Simulation summary

| crystal | space group | functional | remark | result |
|---|---|---|---|---|
| Mn2Pd2PtCu2 | C2/m | r2SCAN | - | Vzz(Pt) 11.5 ×10²¹ V/m²; EFG asymmetry parameter η at the Pt site 0.59 |
| NdSe2 | P21/c | r2SCAN+rVV10 shifted to the HSE06 gap | 4f levels left out | α_direct at λ = 589 nm 43 per μm |